Simulation summary

We ran r2SCAN on HSE06 geometries on a vacancy of Hf next to a vacancy of O in monoclinic HfO2 (space group P21/c) (charge -3, spin 1/2, on the O site with 3 Hf at a mean 2.08 Å, about C1 symmetry, nucleus: O with 4 Hf at 2.10 to 2.27 Å, 2.1 Å from the atom with the most spin) (remark: the sign means little, as η is near 1) and found that its ¹⁷O quadrupolar coupling constant C_Q is -0.86 MHz.
When a N–Ga defect pair (NO–GaSi) in α-quartz SiO2 (charge 0, spin 1, about C1 symmetry, nucleus: O with 2 Si at 1.59 to 1.62 Å, 2.67 Å from the atom with the most spin) is calculated with r2SCAN on HSE06 geometries, the ¹⁷O quadrupolar coupling constant C_Q is -4.95 MHz and the Voronoi spin population of the atom is 0.044 electrons.